Simulation summary

At the r²SCAN level, YHf2Zr6Al3 in P4mm (partner: MgO(001)) shows a work of adhesion to MgO(001) (r2SCAN) of 1.71 J/m^2.

According to r²SCAN, V3CoB4 in Pmm2 (partner: MgO(001), face: (0 0 1)) has a work of adhesion to MgO(001) (r2SCAN) of 2.40 J/m^2 and a Wad/W_coh on MgO(001) (r2SCAN) of 0.44.

At the r²SCAN level, LaIrSiO in P4/nmm (partner: MgO(001)) shows a work of adhesion to MgO(001) (r2SCAN) of 1.13 J/m^2.